DFT results

trigonal ordered Mg0.375Zn0.625O in #156, P3m1-type order, 12% pairs of dissimilar atoms by HSE03 (remark: doubtful: it includes the strain energy of another functional's geometry) → energy relative to the P3m1 ordering with 25% unlike pairs 1.492 meV per atom
trigonal MoSiC2 in #156, P3m1-type order, 38% pairs of dissimilar atoms by revPBE (remark: doubtful: it includes the strain energy of another functional's geometry) → energy relative to the P3m1 ordering with 25% unlike pairs 62.39 meV per atom
HgZnS2 in P63mc, P3m1 order with 50% unlike pairs by PBEsol → energy relative to the P3m1 ordering with 25% unlike pairs -2.137 meV per atom
trigonal ordered TiS1.25Se0.75 in #156, P3m1-type order, 30% pairs of dissimilar atoms by LDA (remark: doubtful: it includes the strain energy of another functional's geometry) → energy relative to the P3m1 ordering with 25% unlike pairs -8.772 meV per atom